First-principles data

Crystal	Symmetry	Theory	Result	measured
Si(OH)F3	C2221	r2SCAN+rVV10	mass per unit volume 3.29 g cm⁻³; cohesive energy of the solid 4.88 eV per atom	-
SnB5O7F3	Cmc21	DFT (r2SCAN)	mass per unit volume 3.24 g cm⁻³; signed distance to the hull of all other phases (positive above) -5 meV/atom; cohesive energy of the solid 6.12 eV per atom	-
Lu1 O12 P3 Sr3	R3c, No. 161	DFT (r2SCAN)	mass per unit volume 4.44 g cm⁻³; signed distance to the hull of all other phases (positive above) 50 meV/atom; cohesive energy of the solid 5.98 eV per atom	-
Li3TlP	P-3m1	DFT (r2SCAN)	mass per unit volume 4.55 g cm⁻³; signed distance to the hull of all other phases (positive above) 111 meV/atom; cohesive energy of the solid 2.57 eV per atom; density of states at the Fermi energy 0.23 per eV per atom	-
BeLuF$_5$	No. 62	DFT (r2SCAN)	mass per unit volume 5.31 g cm⁻³; signed distance to the hull of all other phases (positive above) 28 meV/atom; cohesive energy of the solid 5.77 eV per atom	-
AuCsO$_2$	No. 63	DFT (r2SCAN)	mass per unit volume 6.09 g cm⁻³; signed distance to the hull of all other phases (positive above) -102 meV/atom; cohesive energy of the solid 3.34 eV per atom	-
Th2Rh	I4/mcm	r2SCAN+rVV10	mass per unit volume 12.35 g cm⁻³; signed distance to the hull of all other phases (positive above) 69 meV/atom; cohesive energy of the solid 6.70 eV per atom; density of states at the Fermi energy 1.10 per eV per atom	-
Co$_2$Fe$_3$Th	No. 191	DFT-PBE	mass per unit volume 9.62 g cm⁻³; signed distance to the hull of all other phases (positive above) 50 meV/atom; cohesive energy of the solid 5.27 eV per atom; density of states at the Fermi energy 1.23 per eV per atom	-
BiBa$_2$BrCl$_6$	No. 44	r2SCAN+rVV10	mass per unit volume 4.50 g cm⁻³; signed distance to the hull of all other phases (positive above) 99 meV/atom; cohesive energy of the solid 3.80 eV per atom	-
GaZn$_4$Cu$_5$	No. 12	DFT (r2SCAN)	mass per unit volume 8.59 g cm⁻³; signed distance to the hull of all other phases (positive above) 14 meV/atom; cohesive energy of the solid 2.93 eV per atom; density of states at the Fermi energy 0.22 per eV per atom	-
HgMoTi$_2$	No. 225	r2SCAN+rVV10	mass per unit volume 9.79 g cm⁻³; signed distance to the hull of all other phases (positive above) 125 meV/atom; cohesive energy of the solid 4.22 eV per atom; density of states at the Fermi energy 0.82 per eV per atom	-
WSc$_2$O$_6$	No. 60	DFT (r2SCAN)	mass per unit volume 5.91 g cm⁻³; signed distance to the hull of all other phases (positive above) -6 meV/atom; cohesive energy of the solid 6.88 eV per atom	-
antimony(III) fluoride	No. 62	rev-vdW-DF2	mass per unit volume 4.53 g cm⁻³	SbF3 (orthorhombic, Ama2): density = 4.379 g/cm³ (294 K)
CdMg$_2$P$_2$	No. 164	DFT (r2SCAN)	mass per unit volume 3.66 g cm⁻³; signed distance to the hull of all other phases (positive above) 79 meV/atom; cohesive energy of the solid 2.77 eV per atom	-
Li4SrN2	I41/amd	r2SCAN+rVV10	mass per unit volume 2.48 g cm⁻³; signed distance to the hull of all other phases (positive above) -14 meV/atom; cohesive energy of the solid 3.13 eV per atom	-
TlKRb$_2$Cl$_4$	No. 166	r2SCAN+rVV10	mass per unit volume 4.12 g cm⁻³; signed distance to the hull of all other phases (positive above) 13 meV/atom; cohesive energy of the solid 3.28 eV per atom	-